DFT results

SevenNet-l3i5 (machine-learned potential) gives neutral V_N (next to 4 In) in orthorhombic AlIn3N2P2 [Amm2, No. 38] (supercell size: 32 atoms, reference: pure elements) an E_f of 0.32 eV. r2SCAN meta-GGA predicts that neutral V_Al (next to 11 Al and 1 In) in tetragonal intermetallic InAl8 [I4/mmm, No. 139] (27-site supercell, μ_Al at the Al-rich limit) (remark: doubtful) has an E_f of 0.42 eV. r2SCAN+SOC predicts that neutral La_Pd (site 3 of 3) in orthorhombic intermetallic La2PtPd5 [Pbam, No. 55] (supercell size: 32 atoms, reference: pure elements) (remark: doubtful: it includes the strain energy of another functional's geometry) has an E_f of 0.87 eV. SCAN predicts that neutral Cu_Ag in tetragonal intermetallic AgCuAl3 [I4mm, No. 107] (supercell size: 45 atoms, reference: pure elements) (remark: doubtful: it includes the strain energy of another functional's geometry) has an E_f of -0.10 eV. r2SCAN+rVV10 gives neutral V_Sn in orthorhombic tin aluminum oxide SnAl2O4 [Ama2, No. 40] (supercell size: 42 atoms, reference: pure elements) an E_f of 4.55 eV. r2SCAN meta-GGA predicts that neutral Li_i in triclinic lithium thallium manganese bromide Li2TlMnBr6 [P-1, No. 2] (supercell size: 30 atoms, reference: pure elements) has an E_f of -2.82 eV. DFT (PBEsol) predicts that neutral V_C (site 1 of 3) in monoclinic Sn2Si4C5Ge [P2, No. 3] (supercell size: 24 atoms, reference: pure elements) has an E_f of -1.21 eV. PET-OMat-S (machine-learned potential) predicts that neutral V_K in orthorhombic KCNS (supercell size: 32 atoms, reference: pure elements) has an E_f of 2.99 eV. r2SCAN+D3(BJ)-ATM predicts that neutral Li_i in rhombohedral rubidium lithium yttrium chloride RbLi2YCl6 [R-3, No. 148] (supercell size: 40 atoms, reference: pure elements) (remark: doubtful: it includes the strain energy of another functional's geometry) has an E_f of 1.23 eV. PET-MAD-S 1.6 (machine-learned potential) predicts that neutral V_Pd in cubic intermetallic Hf2Pd [Fd-3m, No. 227] (24-site supercell, μ_Pd at the Pd-rich limit) has an E_f of 2.87 eV. rev-vdW-DF2 gives neutral Al_Ga (next to 3 P and 1 Sb) in monoclinic Al2Ga4P3Sb3 [Pm, No. 6] (supercell size: 24 atoms, reference: pure elements) (remark: doubtful: it includes the strain energy of another functional's geometry) an E_f of -0.45 eV. r2SCAN meta-GGA gives neutral V_S (site 1 of 3) in orthorhombic AlNaP2S6 [Fdd2, No. 43] (supercell size: 40 atoms, reference: pure elements) an E_f of 1.19 eV. HSE06 hybrid DFT gives neutral V_Hf (site 1 of 3) in trigonal hafnium zirconium carbide Hf5ZrC6 [P-3m1, No. 164] (supercell size: 36 atoms, reference: pure elements) (remark: doubtful: it includes the strain energy of another functional's geometry) an E_f of 11.02 eV. HSE06 hybrid DFT gives a neutral Ag-on-Mg antisite in MgPd2Ag [P4/mmm] (32-atom cell, from the pure elements) (remark: doubtful: it includes the strain energy of another functional's geometry) an E_f of 1.79 eV. DFT (PBEsol) predicts that neutral V_Ga (12-fold site) in monoclinic intermetallic Mg2La3Ga9 [C2/m, No. 12] (supercell size: 28 atoms, reference: pure elements) has an E_f of 1.50 eV. r2SCAN+rVV10 gives neutral Ga_Cu in orthorhombic intermetallic Ni3Cu2Ga [Cmmm, No. 65] (supercell size: 36 atoms, reference: pure elements) an E_f of -1.14 eV. WC gives a neutral Bi vacancy (next to 3 Al and 1 Ga) in GaAlBi2 [R3m] (28-atom cell, from the pure elements) (remark: doubtful: it includes the strain energy of another functional's geometry) an E_f of 2.42 eV. r2SCAN meta-GGA gives a neutral Pt vacancy (site 5 of 5) in Y3Pt12Ga [P4/mmm] (32-atom cell, from the pure elements) an E_f of 1.13 eV. PET-OMAD-S (machine-learned potential) predicts that neutral V_As (site 3 of 4) in triclinic zirconium arsenide Zr7As4 [P-1, No. 2] (44-site supercell, μ_Zr at the Zr-rich limit) has an E_f of 1.35 eV. PET-OMAD-S (machine-learned potential) predicts that neutral H_i in tetragonal ordered Hf0.5Ti0.5Al [P4/mmm, No. 123] (supercell size: 32 atoms, reference: pure elements) has an E_f of -0.07 eV. r2SCAN meta-GGA predicts that a neutral As vacancy (next to 1 As, 1 Au and 2 Pt) in Pt3AuAs8 [R-3] (24-atom cell, from the pure elements) has an E_f of 1.88 eV. r2SCAN+D4 predicts that a neutral Sr vacancy in BaSr2Ag6 [P6/mmm] (27-atom cell, from the pure elements) (remark: doubtful: it includes the strain energy of another functional's geometry) has an E_f of 2.84 eV. r2SCAN+D3(BJ)-ATM predicts that neutral V_Al (site 2 of 2) in tetragonal intermetallic HfZr12Al3 [P4/mmm, No. 123] (supercell size: 32 atoms, reference: pure elements) has an E_f of 3.77 eV. DFT (PBEsol) predicts that a neutral Se vacancy (site 1 of 5) in Zn8SSe7 [P1] (32-atom cell, from the pure elements) has an E_f of 3.46 eV.